formula  symmetry  system  functional  remark  result
Pd2Pt3Te  C2/m  -  optB88-vdW  doubtful: the average over energy may be far from the value at the Fermi level itself, and can even change the other way  density of states within about 0.4 eV of the Fermi level 0.719 states/eV per atom
AuAg4In  Cmmm  (100) face, 4.1 Å film  r2SCAN  -  calculated band gap 0.00 eV
W4Rh5Zn  P4/mmm  -  HSE06  -  density of states within about 0.4 eV of the Fermi level 0.393 states/eV per atom
U2PN2  I4/mmm  -  PBEsol+SOC  doubtful  net magnetic moment 0.27 μB/atom
K2ZrTaO6  Fm-3m  Sn_Zr defect, 1 in 4  r2SCAN  -  substitution energy 5.84 eV
Au3Zn5Cu3  Cm  -  BLYP  -  calculated band gap 0.00 eV
Ag3PSe4  I-42m  -  rMGGAC  -  median energy of the optical transitions 4.959 eV
Ba4PtPdBr2  P2/m  -  HSE06  -  density of states within about 0.4 eV of the Fermi level 0.486 states/eV per atom
Hf2Ta4SiGe3  Amm2  -  PBEsol  -  volume 16.6 Å³/atom
Zr2CoNi3Ge3  Amm2  -  PBEsol  -  formation energy -0.64 eV/atom
Cd6SO5  R3  -  MACE-MPA-0 (machine-learned potential)  -  formation energy -1.04 eV/atom
Sr2Zn2Sb2O  P6_3/mmc  neutral v_O defect, 42-atom cell  HSE06  -  calculated widest gap near the Fermi level 1.172 eV; calculated gap between filled and empty levels 1.172 eV